Within HISS, a silver interstitial defect (Ag_i) in alpha-quartz SiO2 (space group P3221) (spin-polarized, total moment 1 μB at charge state 0 and 0 μB at charge state -1, not the lowest-energy structure but a metastable one at charge state -1) (remark: one charge is never the lowest (negative U)) is found to have a ΔQ (0/-1) of 2.90 amu^½ Å and a maximum atomic displacement between charge states 0 and -1 of 0.27 Å.